Calculated properties

With strained cells' stresses (r²SCAN), we obtain for Na2Ga2GeS6 (space group Fdd2) a longitudinal modulus, as AMSET was given it of 42 GPa. With r²SCAN, we obtain for MgP2 (space group Pna21) a lattice thermal conductivity in its best direction at 300 K by the Boltzmann equation in r2SCAN of 14.94 W/(m K).